Calculated properties

| Formula | Space group | Case | Theory | Remark | Result |
|---|---|---|---|---|---|
| aqueous Sn(OH)3-OSn(OH)3 + HF reaction (Sn–O cleavage, SnO2 cluster model) | - | 1 further explicit water, etchant at 1 mol/L, a path on which the metal first binds the new group | PBE0-D3(BJ)/SMD//B3LYP-D4 | this method missed its lab check; includes the metal's uptake of water; the metal may hold too few waters; forms with a further bridge, which can be much lower, were left out | Gibbs free energy of the reactant complex relative to the separated reactants at 25 °C -4.7 kJ/mol; Gibbs free energy difference ΔG at 25 °C of transition state 1 (Sn-F formation accompanied by H transfer) with respect to the sum of the isolated reactants 4.0 kJ/mol; ΔG of the intermediate vs. separated reactants (bond intact, new ligand other than H2O on the metal, 25 °C) -50.2 kJ/mol; ΔG‡(TS2) with respect to the separated reactants for Sn–O bond scission at 25 °C -2.8 kJ/mol; relative Gibbs energy of the post-reaction complex (25 °C, separated reactants as zero) -5.7 kJ/mol |
| Ru(0001)-p(2×2)-O (θ = 1/4, hcp sites) | - | surface Ru atom (bonded to H, O and 9 Ru; 1.2 Å below the adsorbate-free surface's top heavy atom) beside reacted PhSH (split into C6H5S (on O and Ru) and H (on Ru)), surface coverage 0.99 nm⁻² | PBEsol ΔSCF on r2SCAN+rVV10 geometries | its lab check passed, but had no case like this; other products may be lower | binding energy E_b of the ruthenium 3d5/2 level with respect to the Fermi energy after calibration to one experimental line 280.09 eV; Ru 3d5/2 core-level shift with respect to the substrate line 0.10 eV |
| O_i near the a-SiO2/a-InGaZnO4 interface | - | 0.4 Å into the amorphous InGaZnO4 from interface 2, bonded to 1 O + 1 Si at charge +1, bonded to 1 Si + 1 Zn at charge -2 | hybrid DFT (HSE06) | one site in one model; the defect moves or rebonds away from this site | total spin magnetic moment (q = -2) 0.00 μ_B; closest-neighbor bond length of the O atom, to Si, charge state -2 1.566 angstrom; IAO charge of the O atom, charge state -2 -1.08 e |
| ReO3Cl → ReO2Cl + O (gas phase) | - | - | r2SCAN-D4//ωB97X-D3(BJ) | not checked against measurements | BDE at 0 K 6.40 eV |
| rutile GeO2 | P42/mnm | B on O's site | hybrid DFT (HSE06) | the host's gap may be too narrow | (+1/-1) transition level above the valence band 3.37 eV; (+1/-1) transition level below the conduction band 0.44 eV |
| SnF2(OH)2²⁻ (aq) | - | four-coordinate seesaw, total spin 0 | B3LYP-D4/C-PCM with no outer waters | - | shortest tin–fluorine bond length 2.233 angstrom; length of the longest tin–fluorine bond 2.300 angstrom; Sn–O_OH distance 2.144 angstrom |
| gas-phase reaction Co(dmamp)2 → Co(dmamp) + dmamp | - | dmamp: 1-dimethylamino-2-methyl-2-propoxo | a collision-limit estimate on PBE0-D3(BJ) | not checked against measurements | log10 of an upper bound on the high-pressure rate constant in s⁻¹ at 200 °C -26.4; log10 of an upper bound on the high-pressure rate constant in s⁻¹ at 300 °C -17.8; log10 of an upper bound on the high-pressure rate constant in s⁻¹ at 400 °C -11.8 |
| Ir(111), with a quarter layer of O in fcc hollows (2×2) | - | C atom (bonded to O, and to Ir of the surface) of intact adsorbed Mo(CO)6, coverage 0.98 per nm² | r2SCAN+rVV10 | partly dissociated, with a bond stretched by over 18%; at best metastable, as a reacted form is lower; a bond of the surface opens | d_C-O 1.18 angstrom; C–Ir bond length to the surface 1.80 angstrom; height relative to the topmost heavy atom of the surface before adsorption 0.8 angstrom |
| tungstenite (WS2) | P6_3/mmc, No. 194 | selenium at the sulfur position, 2H polytype, at the measured lattice, charge 0, atom: S with 3 W at 2.40 Å, 3.4 Å from the defect | r2SCAN ΔSCF | such values missed their lab check, which had only other elements | change in sulfur 2p binding energy from its perfect-crystal value 0.02 eV; initial-state S 2p binding-energy shift with respect to the pristine crystal 0.02 eV; screening contribution to the S 2p binding-energy shift with respect to the pristine crystal 0.00 eV |
| amorphous InGaZnO_x (In/Ga/Zn molar ratio 4/1/1) | - | In atom (bonded to 6 O; 2.84 Å from the defect) at interstitial H (charge -1; as a hydroxyl; nearest metals Zn at 2.5 Å, In at 2.8 Å, In at 2.8 Å, Ga at 3.0 Å and Ga at 3.1 Å) | DFT (r2SCAN) | such values missed their lab check, which had only other elements; a learned potential made the glass; it may ionize in a larger cell; metals trap two of the electrons, and in HSE06 such forms are almost never as stable as charge +1 | ¹¹⁵In quadrupole coupling C_Q (eQV_zz/h) 278 MHz; η_Q 0.72 |
| low-density amorphous InGaZnO4 (5.24 g/cm³) | - | O atom (bonded to 1 In and 2 Ga; 3.83 Å from the defect) at interstitial H (charge +1; as a hydroxyl; nearest metals In at 2.6 Å, Zn at 2.6 Å, Ga at 2.7 Å, In at 2.8 Å and Zn at 2.8 Å) | DFT (r2SCAN) | not checked against measurements; a learned potential made the glass; without the cell's charged background, about 0.2 eV higher per unit of positive charge; with the core hole its sign may differ | O 1s XPS binding energy shift (initial-state approximation) referenced to the mean of all O sites in the defect-free film 0.13 eV; O 1s binding energy shift without final-state effects, relative to the same atom in the absence of the defect 0.16 eV |
| low-cristobalite SiO2 (101) facet terminated by single silanols at 4.9/nm² | - | surface O atom (bonded to Si, and to Hf of the adsorbate; 0.4 Å below the adsorbate-free surface's top heavy atom) beside the adsorbed product of the step Hf-O-H* + Hf(NMe2)4 → Hf-O-Hf(NMe2)3* + HNMe2 (earlier: HfCl4 binds at O-H and loses Cl as HCl, then H2O replaces the grafted group's Cl with OH, releasing HCl (three times)), surface coverage 0.61 nm⁻² | HSE06 ΔSCF on r2SCAN+rVV10 geometries | its lab check passed, but had no case like this; the product may have lower forms | O 1s XPS binding energy referred to the vacuum level of the surface before adsorption and calibrated to a single measured peak 537.00 eV; O 1s core-level shift with respect to the substrate line -0.95 eV |
| β-Si3N4(0001) with 6.0 NH2 and 6.0 NH per nm² | - | Si atom (in SiH2; bonded to 2 H, and to 2 N of the surface) of the adsorbed product of the step N-H* + N-SiH3* → (N)2SiH2* + H2 (earlier: SiH3(NiPr2) binds at N-H and loses NiPr2 as HNiPr2), coverage 0.67 per nm² | PBEsol ΔSCF on r2SCAN+rVV10 geometries | not checked against measurements; the product may have lower forms | ΔBE(Si 2p3/2) vs. Si bonded to 3 H and N in SiH3(NiPr2)(g) -1.79 eV |
| CHC* on CH3C-precovered Rh(111), 6.0 CH3C nm⁻² | - | surface cell area 1.01 nm² | rev-vdW-DF2 | this method missed its lab check on clean surfaces | formation energy ΔE_f with respect to gaseous CH4 and H2 2.88 eV; adsorption energy penalty vs. the clean surface (positive = weaker binding) 0.44 eV |
| amorphous InGaZnO_x (In/Ga/Zn molar ratio 5/1/3) | - | In atom (bonded to 5 O; to 6 O without the defect; 2.35 Å from the defect) at an O vacancy (charge +2; the missing O was bonded to 2 In and 1 Zn; nearest metals Zn at 2.2 Å, In at 2.3 Å, In at 2.7 Å, Zn at 3.2 Å and In at 3.3 Å) | DFT (r2SCAN) | not checked against measurements; a learned potential made the glass; without the cell's charged background, about 0.2 eV higher per unit of positive charge; with the core hole its sign may differ | In 1s XPS binding energy shift (initial-state approximation) referenced to the mean of all In sites in the defect-free film 0.34 eV; In 1s binding energy shift without final-state effects, relative to the same atom in the absence of the defect 0.58 eV |
| hexagonal Al3Ir | P6_3/mmc, No. 194 | complex of one Ir atom on an Al site and one Al vacancy | PBEsol + transition-state theory with r2SCAN vibrations | the same calculation in r2SCAN missed its lab check on diffusion in compounds; a lower path may exist; a lower form of the defect may exist; the crystal distorts easily, so it may depend on the cell | log10(D_defect,c / cm² s⁻¹) at 300 °C -21.7 |
| gaseous Zn(acac)2(NH3) | - | acac: acetylacetonato | PBE0-D3(BJ) | - | μ 2.42 D; E(HOMO) -6.15 eV; computed frontier orbital energy gap 5.42 eV; zero-point vibrational energy 690.8 kJ/mol; S°(298 K) 641 J/(mol K); harmonic vibrational frequency of the most intense IR band 1658 cm-1 |
| cubic BN | F-43m, No. 216 | interstitial nickel, Δμ_i = 0 for all elements, relative to the elemental phases | r2SCAN with HSE06 band edges | a lower state may be missing; not checked against measurements | defect formation energy at mid-gap 12.45 eV; favoured charge state with the Fermi energy at the middle of the band gap 0.00 e |
| SiF* + * → F* + Si* on W(110), with * a surface site | - | - | r2SCAN+rVV10//rev-vdW-DF2 | the same calculation in rev-vdW-DF2 missed its lab check | E_a from the adsorbed reactant 1.12 eV |
| a free-standing (100) film of 8 cation layers cut from tetragonal (P42/nmc) Hf0.5Zr0.5O2 | - | indexed on a 3.6 × 3.6 × 5.2 Å cell, Hf and Zr in alternate planes, with 5 H2O taken up on each face per 37 Å² cell | one-shot HSE06 on r2SCAN+rVV10 orbitals and geometries | not checked against measurements; some molecules are loosely bound and turn easily; sensitive to the arrangement of H; the k-mesh can miss a band edge | E_EA from the bulk CB edge on the high-vacuum-level side of the film 0.90 eV; χ (bulk CBM, lower-E_vac side) 0.23 eV |
| RuO2 (110), bare | - | reaction aniline → C6H6N* + H* (by C-H scission), 1.18 nm² supercell | rev-vdW-DF2//r2SCAN+rVV10 | not checked against measurements; its electronic state is in doubt; r2SCAN+rVV10's magnetism here may be an artefact | E(adsorbed products) − E(separated reactants) -2.25 eV |
| Si-C bond breaking by HF2⁻ in the water-solvated SiF3-CH3 cluster model of a low-permittivity organosilicate | - | 6 additional explicit H₂O, etchant at 1 mol L⁻¹, associative reaction path | PBE0-D3(BJ)/SMD//B3LYP-D4 | this method missed its lab check | overall free-energy barrier ΔG‡ (25 °C, largest climb from the reactants or any earlier minimum) 115.0 kJ/mol; base-10 logarithm of the per-bond Eyring rate in s⁻¹ at 25 °C and an etchant concentration of 1 mol L⁻¹ -7.4 |
| gaseous As(OEt)2 | - | name: diethoxoarsenic | binary-encounter-Bethe (BEB) theory on Hartree-Fock orbitals with an ωB97M-V threshold | not checked against measurements | electron-impact TICS at 50 eV 15.5 Å²; electron-impact TICS at 70 eV 16.7 Å²; electron-impact TICS at 100 eV 16.5 Å²; electron-impact TICS at 200 eV 13.3 Å²; electron-impact TICS at 500 eV 7.91 Å²; electron-impact TICS at 1000 eV 4.82 Å² |
| hydroxylated α-Al2O3(0001) (15.3 bridging OH/nm²) | - | Si atom (bonded to 3 Cl and Si, and to O of the surface) of intact adsorbed Si2Cl6, surface coverage 0.73 nm⁻² | HSE06 ΔSCF on r2SCAN+rVV10 geometries | its lab check passed, but had no case like this; partly dissociated, with a bond stretched by over 18%; a bond of the surface opens | Si 2p3/2 XPS binding energy referred to the vacuum level of the surface before adsorption and calibrated to a single measured peak 106.34 eV |